First-principles data

r2SCAN shifted to the HSE06 gap predicts that SrPt₄P₆ (C2/c, no. 15) has a n (λ = 589 nm, E at 39° to a) of 4.54, a refractive index at 589 nm for light polarized along b of 4.67 and a refractive index n for 589 nm light polarised at 40° to the c axis of 4.79.